Formula & Functional & Remark & Rh-O distance in the transition state (breaking bond) [Å] & Magnitude of the transition state's imaginary frequency (rigid slab) [cm-1] & Net Bader charge on the adsorbate in the transition state [e] & Zero-point correction to the forward barrier [eV] \\
\hline
reaction RhO(Cp)* → Rh(Cp)* + O* on Rh(211) & rev-vdW-DF2 & the barrier may be far too high, as the path may not begin at the reactant's lowest pose & 2.38 & 157 & -0.68 & 0.00 \\